{"compound": "aqueous-phase [Ni(C₂H₄NO₂)₃]−", "system": "octahedral, triplet, ligand bound by 3 amine N and 3 carboxyl O; ligand, in any protonation state: glycinate", "method": "B3LYP-D4/C-PCM with no outer waters", "bond length from Ni to the ligand's carboxyl O [Å]": 2.102, "bond length from Ni to the ligand's amine N [Å]": 2.113}